DFT results

Q: What does GAM give for SnSiO₄ (I4̄, #82) (+1.5% equibiaxial strain in (001))?
A: The energy relative to the unstrained cell is 0.347 meV/atom and the mean in-plane stress, positive in tension is 0.455 GPa.

Task: estimate the PBEsol result for Mg₂AlTaO₆ (Fm3̄m, #225).
Answer: lowest optical phonon at the zone centre (negative if imaginary) -310.1 cm⁻¹, mean electronic relative permittivity 4.468, long-wavelength refractive index (mean over directions) 2.114 and birefringence (extraordinary less ordinary index) 0.000

Q: What does HSE03+SOC give for BaRhZn2 (R-3m)?
A: The theoretical band gap is 0.00 eV.

Q: What does LMBJ give for AlBN2 (Pm) (+3.6% biaxial strain in the (100) plane, other dimensions held)?
A: The theoretical smallest direct gap is 4.177 eV.